| formula | space group | case | theory | remark | result |
|---|---|---|---|---|---|
| In migration along a Σ3 [1-10](112) symmetric tilt boundary of bcc-Mo | - | - | r2SCAN meta-GGA | this method missed its lab check | Arrhenius activation energy for diffusion along [1-10], including any point-defect formation term 3.89 eV; Arrhenius activation energy for diffusion along [11-1], including any point-defect formation term 3.66 eV; activation energy difference relative to bulk diffusion, along the easiest direction -0.45 eV; difference between grain-boundary and bulk activation energies plus segregation energy (lowest-barrier direction) -0.67 eV |
| gas-phase dissociative electron attachment e⁻ + BBr3(NHMe2) → BBr3⁻ + HNMe2 | - | - | PBE0-D3(BJ)//ωB97X-D3(BJ) | not checked against measurements | thermochemical onset at 0 K 0.51 eV |
| amorphous Ga2O3 | - | O atom (bonded to 3 Ga; 3.96 Å from the defect) at an O vacancy (charge +2; the missing O was bonded to 3 Ga; nearest metals Ga at 1.6 Å, Ga at 2.1 Å, Ga at 2.2 Å, Ga at 3.1 Å and Ga at 3.3 Å) | HSE06 on r²SCAN geometries | such values missed their lab check; a learned potential made the glass; includes a lasting rearrangement of the glass | C_Q(¹⁷O) -5.69 MHz |
| niobium monophosphide (NbP) | #109 | free-standing (112) slab, 0.66 nm thick,, 6-atomic-layer slab, asymmetric termination, ordered H adsorption on the Nb-terminated top side at a coverage of 3.4 × 10¹⁴ atoms/cm² | PBEsol + non-self-consistent spin-orbit coupling on rescaled r²SCAN geometries | - | Fermi-level DOS normalized per conductor atom 0.643 states/(eV atom) |
| c-elemental silicon | - | substitutional Ge adjacent to interstitial Fe (Ge_Si–Fe_i), total magnetic moment 3 μB for q = +1 and 2 μB for q = 0 | DD-r²SCAN | the pair isn't bound at some charges; such values missed their lab check | vertical optical emission energy, conduction band to defect, charge +1 before capture 0.51 eV; vertical defect-to-conduction-band transition energy, initial charge 0 0.70 eV; vertical optical emission energy, defect to valence band, charge 0 before capture 0.44 eV; Franck-Condon photoionization energy for hole release from charge +1 0.64 eV |
| tungsten monocarbide (WC) | #187 | interstitial N (N_i) diffusion, at the energy minimum N displaces one C atom and sits on its lattice site | r²SCAN+rVV10 on rescaled r²SCAN geometries | not checked against measurements; a lower path may have been missed | migration energy for three-dimensional diffusion excluding zero-point energy 2.49 eV; Em for 3D diffusion (incl. r2SCAN ZPE) 2.42 eV |
| SiO2 on the polar faces of 4H-SiC | - | Si atom (bonded to 3 C at 1.87 to 1.98 Å; 1.9 Å from the defect's centre; 3.1 Å into the 4H-SiC from the interface at the Si face (0001) of 4H-SiC) at a C vacancy (charge 0; 1.3 Å into the 4H-SiC from the interface at the Si face (0001) of 4H-SiC) in a stack | PBEsol ΔSCF on HSE06 geometries | atoms' shifts narrowly missed their lab check; one small model of the interface; atoms move off their sites; the frozen core made Si's shifts 12% too large in test molecules | Si 2p chemical shift relative to the same atom in the absence of the defect -0.54 eV; contribution of initial-state effects to the silicon 2p XPS shift compared with the same atom without the defect -0.18 eV; final-state contribution to the Si 2p core-level shift relative to the same atom without the defect -0.36 eV |
| intergranular diffusion of H along the Σ5 (001) twist grain boundary of fcc Ir | - | - | DFT (PBEsol) | the same calculation in r2SCAN missed its lab check | activation energy for migration of interstitial H along [310] 0.42 eV; activation energy for migration of interstitial H along [-130] 0.41 eV |
| Ir self-diffusion along the coincidence interface of Ir(111) with O-terminated α-quartz SiO2(0001) | - | matched at 13:4 surface cells, rotated by 13.9°, SiO2 strained by -0.4% and -0.4% | r2SCAN meta-GGA | this method missed its lab check; an idealized interface; metastable, as the host can rebuild around the defect | vacancy formation energy of Ir 0.28 eV; energy of formation of an Ir self-interstitial 0.80 eV |
| Si DB backed by three Si atoms near the Si(001)/SiO2 interface, interface model 3 | - | 0.8 Å into the Si from interface 2, total charge 0, reaction: Si• + H2O → Si-OH + H | RPBE | one path at one site in one model; the bonds that change differ from those named; the released atom ends up bonded, not free; an end point may not be fully relaxed; the reactants have a lower arrangement; not checked against measurements | initial-state energy relative to the isolated neutral dangling bond and gas-phase H2O 0.43 eV |
| OH-terminated SiO2(101) (α-cristobalite, single silanols, 4.9 OH nm⁻²) | - | etch step (*NH)SiF(CH3)2 + HF(g) + H2O(g) → *NH2 + H2O(g) + SiF2(CH3)2(g) (HF breaking the last Si-N back bond, with H2O as the proton's relay), simulation box with 1.63 nm² in-plane area | transition-state theory on rev-vdW-DF2//r²SCAN+rVV10 | r2SCAN+rVV10 missed its lab check on barriers; a higher saddle may lie on the way; the products lie above the transition state | log10 of the rate constant in s⁻¹ for reaction from the adsorbed state at 25 °C 0.3; log10 of the rate constant in s⁻¹ for reaction from the adsorbed state at 250 °C 5.4; log10 of the rate constant in s⁻¹ for reaction from the adsorbed state at 600 °C 8.1 |
| α-quartz GeO2 | P3121 | N on O's site, net spin 2 μB at charge +1 and 1 μB at charge 0 | r2SCAN meta-GGA | the same atoms are lower as another defect; such energies were too low in their lab check | vertical optical emission energy, conduction band to defect, charge +1 before capture 2.07 eV; Franck-Condon photoionization energy for hole release from charge +1 2.15 eV |